First-principles data

## free-standing Hf<sub>0.5</sub>Zr<sub>0.5</sub>O<sub>2</sub> slab (parent phase: tetragonal P42/nmc, orientation: (110), cation layers: 6), indexed on a 3.6 × 3.6 × 5.2 Å cell, Hf and Zr in alternate planes, 1×2 cell, bare, held to its symmetry
r2SCAN+rVV10 results
remark: not checked against measurements; keeps its phase only while its symmetry is held
longitudinal surface stress along the 5.06 Å edge of the surface cell (negative if compressive): -0.06 N/m
diagonal component of the surface stress tensor perpendicular to the 5.06 Å lattice vector (tension taken as positive): 1.14 N/m
magnitude of the surface shear stress along the 5.06 Å cell edge: 0.00 N/m

## free-standing ZrO<sub>2</sub> slab (parent phase: polar orthorhombic Pca21, orientation: (100), cation layers: 4), polar axis c, bare
r2SCAN+rVV10 results
remark: not checked against measurements; it may have no barrier to the lower form; only metastable
longitudinal surface stress along the 5.06 Å edge of the surface cell (negative if compressive): -0.95 N/m
diagonal component of the surface stress tensor perpendicular to the 5.06 Å lattice vector (tension taken as positive): 0.10 N/m
magnitude of the surface shear stress along the 5.06 Å cell edge: 1.96 N/m